{"formula": "TiWFe₂Os₂Al₂", "sg": "No. 122", "case": "(110) slab, ISPIN = 1", "xc": "r2SCAN", "specific surface energy [J m-2]": 3.12}
{"formula": "Cu(NO₃)₂", "sg": "No. 88", "case": "(211) slab", "xc": "r2SCAN+U+rVV10", "specific surface energy [J m-2]": 0.27}
{"formula": "Hg5In2Te8", "sg": "I-4m2", "case": "(110) surface", "xc": "r2SCAN+rVV10", "specific surface energy [J m-2]": 0.34}
{"formula": "Mn₅Pt₆Sb₅", "sg": "No. 82", "case": "(130) slab", "xc": "r2SCAN", "specific surface energy [J m-2]": 1.05}